DFT results

Crystal; System; Method; Remark; Result
polar orthorhombic (Pca21) Hf0.5Zr0.5O2 with Ca on 6.25% of the cation sites and compensating vacancies on 3.12% of the O sites; clamped to the polar phase's (001) plane at +2% biaxial strain, in its own lowest orientation, one quasi-random Hf15Zr15Ca2O62 cell; r²SCAN+rVV10; -; "CN_eff(Ca) 5.9; mean interatomic distance from Ca to its bonded neighbors 2.323 angstrom; CN_eff(Hf) 6.5; mean interatomic distance from Hf to its bonded neighbors 2.132 angstrom; CN_eff(Zr) 6.4; mean interatomic distance from Zr to its bonded neighbors 2.144 angstrom"
perovskite CaTiO3 with 2 substitutional Gd_Ca and 1 V_Ca in 8 formula units; lowest in energy of the configurations tested, no applied stress, space group Pm; r²SCAN+rVV10; not checked against measurements; "CN_eff(Ca) 7.6; maximum deviation of calcium from its ideal crystallographic position 0.32 angstrom; ⟨Ti–X⟩ bond length 1.944 angstrom; shortest Ti bond length 1.816 angstrom; CN_eff(Ti) 5.8; maximum deviation of titanium from its ideal crystallographic position 0.15 angstrom"
tetragonal Hf0.5Zr0.5O2:Ca,W (P42/nmc, 3.12% Ca and 3.12% W relative to all cations); zero stress, one Hf15Zr15CaWO64 special quasirandom structure (SQS); r²SCAN+rVV10; -; "CN_eff(Ca) 7.7; mean interatomic distance from Ca to its bonded neighbors 2.342 angstrom; CN_eff(Hf) 6.6; mean interatomic distance from Hf to its bonded neighbors 2.137 angstrom; CN_eff(Zr) 6.6; mean interatomic distance from Zr to its bonded neighbors 2.149 angstrom"
a (001) superlattice of perovskite SrTiO3 and CaTiO3; 3 and 1 cation planes in turn, stress-free, space group Pmc21; r²SCAN+rVV10; not checked against measurements; "CN_eff(Ca) 8.6; maximum deviation of calcium from its ideal crystallographic position 0.26 angstrom; ⟨Ti–X⟩ bond length 1.947 angstrom; shortest Ti bond length 1.869 angstrom; CN_eff(Ti) 5.8; maximum deviation of titanium from its ideal crystallographic position 0.14 angstrom"